First-principles data

| formula | symmetry | system | functional | remark | direct multiphonon capture cross-section at 300 K (electron capture at charge -1) [cm²] |
|---|---|---|---|---|---|
| monoclinic HfO2 | P21/c | interstitial H next to interstitial H, net spin 1 μB at charge -1 and 0 μB at charge -2, in a metastable form at charge -1 | HISS + one-dimensional multiphonon theory with HSE06 coupling | one charge is never the lowest (negative U); it has rearranged away from the named sites; the pair isn't bound at some charges; depends on where the coupling is taken; such values missed their lab check badly, and real capture can be far faster | 2.3e-21 |